## clean Cu(100) surface, reaction Ru(tmm)(CO)3 → Ru(tmm)(CO)2* + CO* (Ru(tmm)(CO)3 = tricarbonyl(trimethylenemethane)ruthenium), A = 1.01 nm² per cell
r2SCAN+rVV10 results
remark: this method missed its lab check on barriers; a higher saddle may lie on the way; the adsorbed molecule has a nearly broken bond
barrier height measured from the adsorbed state: 0.82 eV

## amorphous HfO2 at an OH density of 6.7 per nm² on which Ru(cymene)(chd) has bound as O-Ru(cymene)(chd·H)* by taking H from a surface O-H*, reaction Ru(cymene)(chd·H)* + H2 → Ru(chd·H)(H2)* + cymene (with the co-reactant's H-H bond parted), A = 1.19 nm² per cell
r2SCAN+rVV10 results
remark: not checked against measurements; a structure isn't fully relaxed; one patch of a glass that a learned potential made
energy of the adsorbed products relative to the separated reactants: 0.07 eV
overall reaction energy, separated reactants to separated products: 0.87 eV
ΔE_rxn (separated reactants → separated products, surface annealed): 0.36 eV
reaction energy for desorption of the gaseous product: 0.80 eV

## clean W(110) surface, reaction [C5H7O2]* + Hf(MeCp)2Me2 → Me* + [C5H7O2]Hf(MeCp)2Me* (Hf(MeCp)2Me2 = dimethylbis(methylcyclopentadienyl)hafnium) at a full inhibitor layer of acetylacetone (enol) (bound by Hacac → C5H7O2* + ½ H2; 2.7 per nm²), A = 1.48 nm² per cell
rev-vdW-DF2//r2SCAN+rVV10 results
remark: not checked against measurements
energy of the adsorbed products relative to the separated reactants: 0.44 eV

## TiN(100) (clean surface), reaction NiCp2 → C10H9Ni* + H* (by C-H scission, with the H going to the surface's N; NiCp2 = bis(cyclopentadienyl)nickel), in-plane cell area 1.16 nm², pressure of the gas 10 Pa
transition-state theory on rev-vdW-DF2//r2SCAN+rVV10 results
remark: this method missed its lab check on sticking probabilities; a higher saddle may lie on the way; a lower path may exist; the adsorbed molecule has a nearly broken bond; the product can fall back, so it assumes a further step that takes 1 s; with estimated vibrations
log10 of the net turnover frequency in s⁻¹ at 150 °C, neglecting competing reactions: -10.4
log10 of the net turnover frequency in s⁻¹ at 250 °C, neglecting competing reactions: -8.4
log10 of the net turnover frequency in s⁻¹ at 350 °C, neglecting competing reactions: -7.1
log10 of the net turnover frequency in s⁻¹ at 450 °C, neglecting competing reactions: -6.2